First-principles data

amorphous-phase InGaZnO4, O atom (bonded to 1 In, 2 Ga and 1 Zn; 2.89 Å from the defect) at an O vacancy (charge 0; the missing O was bonded to 2 In, 1 Ga and 1 Zn; nearest metals In at 1.8 Å, Zn at 1.9 Å, Ga at 2.2 Å, In at 2.7 Å and Zn at 3.2 Å)
functional: LAK on r2SCAN geometries
remark: such values missed their lab check; a learned potential made the glass
quadrupole coupling C_Q of ¹⁷O: -2.65 MHz

amorphous InZnO_x (In/Zn = 5/1), O atom (bonded to 4 In at 2.15 to 2.31 Å) (the lower in coupling of 2 such), defect-free, quenched sample 1
functional: r2SCAN
remark: such values missed their lab check; a learned potential made the glass; the sign means little, as η is near 1
quadrupole coupling C_Q of ¹⁷O: 2.39 MHz
field-gradient asymmetry η: 0.96

amorphous indium gallium zinc oxide with an atomic ratio of In:Ga:Zn = 3:1:1, O atom (bonded to 1 In, 1 Ga and 1 Zn; 3.16 Å from the defect) at an O vacancy holding two H (charge +2; as one H on metal and a hydroxyl; the missing O was bonded to 1 In and 3 Zn; nearest metals In at 2.0 Å, Zn at 2.1 Å, Zn at 2.3 Å, Zn at 2.8 Å and Zn at 3.1 Å)
functional: r2SCAN
remark: such values missed their lab check; a learned potential made the glass
quadrupole coupling C_Q of ¹⁷O: 4.53 MHz
field-gradient asymmetry η: 0.09

amorphous In-Ga-Zn oxide (In:Ga:Zn = 1:3:6), O atom (bonded to 2 Ga and 1 Zn; 2.89 Å from the defect) at an O vacancy holding two H (charge 0; as two H on metals; the missing O was bonded to 1 Ga and 3 Zn; nearest metals Zn at 2.0 Å, Zn at 2.1 Å, Ga at 2.6 Å, Zn at 2.8 Å and Zn at 3.3 Å)
functional: LAK on r2SCAN geometries
remark: such values missed their lab check; a learned potential made the glass
quadrupole coupling C_Q of ¹⁷O: 5.26 MHz

amorphous indium gallium zinc oxide with an atomic ratio of In:Ga:Zn = 4:2:3, O atom (bonded to 1 In, 1 Ga and 2 Zn; to 1 In and 2 Zn without the defect; 3.22 Å from the defect) at an O vacancy holding two H (charge +2; as one H on metal and a hydroxyl; the missing O was bonded to 3 In and 1 Zn; nearest metals In at 2.0 Å, Zn at 2.1 Å, In at 2.3 Å, In at 2.7 Å and Ga at 3.1 Å)
functional: HSE06 on r2SCAN geometries
remark: such values missed their lab check; a learned potential made the glass
quadrupole coupling C_Q of ¹⁷O: -1.19 MHz

amorphous InZnO_x (In/Zn = 1/2), O atom (bonded to 1 In and 3 Zn; 3.95 Å from the defect) at an O vacancy (charge 0; the missing O was bonded to 2 In and 2 Zn; nearest metals In at 2.0 Å, Zn at 2.0 Å, Zn at 2.1 Å, In at 2.4 Å and Zn at 3.4 Å)
functional: r2SCAN
remark: such values missed their lab check; a learned potential made the glass; it may ionize in a larger cell
quadrupole coupling C_Q of ¹⁷O: 1.26 MHz
field-gradient asymmetry η: 0.70

amorphous-phase Ga2O3, O atom (bonded to 3 Ga; 3.30 Å from the defect) at an O vacancy holding one H (charge -1; as H on metal; the missing O was bonded to 3 Ga; nearest metals Ga at 1.3 Å, Ga at 1.8 Å, Ga at 2.5 Å, Ga at 3.0 Å and Ga at 3.1 Å)
functional: LAK on r2SCAN geometries
remark: such values missed their lab check; a learned potential made the glass; metals trap two of the electrons, and in HSE06 such forms are almost never as stable as charge +1
quadrupole coupling C_Q of ¹⁷O: 4.93 MHz

amorphous In2O3, O atom (bonded to 3 In; 2.70 Å from the defect) at interstitial H (charge -1; as H on metal; nearest metals In at 1.8 Å, In at 2.0 Å, In at 2.2 Å, In at 3.0 Å and In at 3.4 Å)
functional: LAK on r2SCAN geometries
remark: such values missed their lab check; a learned potential made the glass; usually not the lowest form at this charge; includes a lasting rearrangement of the glass
quadrupole coupling C_Q of ¹⁷O: 4.04 MHz